Simulation summary

At the r²SCAN+rVV10 level, Cs₂Mo₂O₇ (C2/m) shows an energy separation between the two highest valence bands of 0.20 eV.
At the r2SCAN level, MgMnCu₄Zn₂ (P4/mmm) shows a single-crystal elastic constant C11 of 200 GPa, a single-crystal elastic constant C12 of 24.7 GPa, a single-crystal elastic constant C13 of 107 GPa, a single-crystal elastic constant C33 of 117 GPa, a single-crystal elastic constant C44 of 88.8 GPa and a single-crystal elastic constant C66 of 13.4 GPa.
At the r2SCAN level, hexagonal RbZnF₃ (P6₃/mmc) shows a dE_g/dP of 48.9 meV/GPa, a theoretical band gap volume deformation potential of -3.30 eV, a theoretical hydrostatic deformation potential of the lowest direct gap (dE/d ln V) of -3.30 eV and a B of 67.5 GPa.
According to r2SCAN, La₃Sn₂O (Pnma) has a mean Bader effective charge QB of La of 1.60 e, a mean Bader effective charge QB of Sn of -1.70 e and a mean Bader effective charge QB of O of -1.39 e.
According to r2SCAN, CsPrMo₂O₈ (Pccm) (remark: elastically unstable) has a single-crystal elastic constant C11 of 88.1 GPa, a single-crystal elastic constant C12 of 30.4 GPa, a single-crystal elastic constant C13 of 30.9 GPa, a single-crystal elastic constant C22 of 48.0 GPa, a single-crystal elastic constant C23 of 18.8 GPa and a single-crystal elastic constant C33 of 60.7 GPa.
According to r2SCAN, K₂ScSi₄O₁₀F (I4/m) has a ratio of bulk modulus to shear modulus of 1.83, a longitudinal acoustic velocity of 7.02 km s⁻¹, a vt of 3.95 km s⁻¹, an average sound velocity of 4.39 km s⁻¹, a Debye temperature TD of 539 K and a κph,min of 1.4 W/m·K.
At the r²SCAN+rVV10 level, Rb₅AgPoO₂ (P4/mmm) shows an electric field gradient Vzz at Ag of -26.4 ×10²¹ V/m², an electric field gradient asymmetry η at the silver nucleus of 0.00, an electric field gradient Vzz at Po of 6.45 ×10²¹ V/m², an electric field gradient asymmetry η at the polonium nucleus of 0.00, an electric field gradient Vzz at O of 8.81 ×10²¹ V/m² and an electric field gradient asymmetry η at the oxygen nucleus of 0.00.
According to r2SCAN, LaScMg₂ (Fm-3m) has a modulus of elasticity in shear of 25.3 GPa, a Young's modulus of 63.0 GPa, a Poisson ratio (ν) of 0.24, a density of 3.54 g/cm³, a B of 41.1 GPa and a universal anisotropy index A^U of 2.3.
According to r2SCAN, NaIr₂Ga₂ (P4/mbm) has a reflectance at a wavelength of 450 nm of 49 %, a reflectance at a wavelength of 550 nm of 48 %, a reflectance at a wavelength of 633 nm of 51 % and a reflectance at a wavelength of 650 nm of 52 %.
At the r2SCAN level, BaSnGeO₅ (C2/c) shows an electric field gradient Vzz at Ge of -1.79 ×10²¹ V/m², an electric field gradient asymmetry η at the germanium nucleus of 0.65, an abs(CQ) for Ge of 8.50 MHz and a highest zero-field quadrupole resonance frequency of the Ge nuclei of 1.37 MHz.
At the r2SCAN level, K₄MgU₃N₈ (R-3m) shows an electron density-of-states effective mass of 2.5 m₀, a conduction band effective density of states Nc at 300 K of 1e+20 cm⁻³, an energy difference between the first and second conduction bands of 0.32 eV, a mh of 5.2 m₀, an effective hole mass for density of states calculations of 13 m₀ and an effective DOS Nv (T = 300 K) of 1.1e+21 cm⁻³.
At the r2SCAN level, Ni₅RhGe₂ (Pbam) shows a theoretical bandgap of 0.00 eV.
At the r²SCAN+rVV10 level, C₈H₁₀K₂N₂Zn (C2/c) shows an electric field gradient Vzz at Zn of 0.96 ×10²¹ V/m², an electric field gradient asymmetry η at the zinc nucleus of 0.95, an abs(CQ) for Zn of 2.85 MHz, a highest zero-field quadrupole resonance frequency of the Zn nuclei of 0.759 MHz, an electric field gradient Vzz at N of -7.53 ×10²¹ V/m² and an electric field gradient asymmetry η at the nitrogen nucleus of 0.07.
At the r2SCAN level, Mg₃Ni₉C₂P (P-3m1) shows an electric field gradient Vzz at C of -0.10 ×10²¹ V/m², an electric field gradient asymmetry η at the carbon nucleus of 0.00, an electric field gradient Vzz at P of -5.08 ×10²¹ V/m² and an electric field gradient asymmetry η at the phosphorus nucleus of 0.00.
According to r2SCAN, Ca₅Pd₂Bi (I4/mcm) (remark: metallic, and in good metals electrons carry most of the heat) has a ratio of bulk modulus to shear modulus of 2.10, a longitudinal acoustic velocity of 3.69 km s⁻¹, a vt of 1.99 km s⁻¹, an average sound velocity of 2.22 km s⁻¹, a Debye temperature TD of 217 K and a κph,min of 0.46 W/m·K.
At the r2SCAN level, Ba₂YO₄ (I4/mmm) shows a single-crystal elastic constant C11 of 150 GPa, a single-crystal elastic constant C12 of 52.5 GPa, a single-crystal elastic constant C13 of 59.8 GPa, a single-crystal elastic constant C33 of 164 GPa, a single-crystal elastic constant C44 of 35.4 GPa and a single-crystal elastic constant C66 of 41.7 GPa.